Calculated properties

crystal & space group & functional & computed energy of the lowest unoccupied state relative to the highest occupied state [eV] & computed largest energy gap near the Fermi level [eV] \\
\hline
In2Ga4P3As3 & P1 & DFT-PBEsol & 0.167 & 0.227 \\